hexagonal TiGeO4 (space group P63mc) | HSE (remark: doubtful: it includes the strain energy of another functional's geometry) | energy of mixing from TiO2 and GeO2 in the P63/mmc structure -53.16 meV/atom
trigonal Ti3GeO8 (space group P3m1) | LDA (remark: doubtful: the cell and its end members may not have kept one structure) | energy of mixing from TiO2 and GeO2 in the P63/mmc structure -25.07 meV/atom
TiGe3O8 (space group P3m1) | LDA (remark: doubtful: it includes the strain energy of another functional's geometry) | energy of mixing from TiO2 and GeO2 in the P63/mmc structure -39.15 meV/atom